silicon carbide in F-43m, F_i at the 90° C-core Shockley partial, Burgers vector 1/6⟨112⟩, line along ⟨110⟩, glide plane (111), core structure: glide set, with the double-period reconstruction, one defect per 12.3 Å of line by r²SCAN -> distance between F and its closest neighboring atom at the core, charge 0 1.61 angstrom, Löwdin charge on F at the dislocation core in charge state 0 -0.44 e, Hirshfeld magnetic moment of F at the dislocation core in charge state 0 0.05 Bohr magnetons, distance r from the core center, most stable site, charge state 0 0.8 angstrom, Voronoi excess volume, before segregation, of its most favourable core site at charge 0 0.7 %